DFT results

| Formula | Space group | Case | Method | Calculated bandgap energy [eV] |
|---|---|---|---|---|
| Li9Al4 intermetallic | P-1 | (110) face, 13.0 Å film | GGA-PBEsol | 0.0 |